Computed values

As measured, ZrP (phase not stated) has a density of 5.498 g/cm³ (X-ray).
Task: estimate the DFT (r2SCAN) result for ZrP (R3m).
Answer: mass density 5.42 g/cm^3, cohesive energy Ec 6.05 eV/atom and electronic DOS g(EF) 0.215 per eV per atom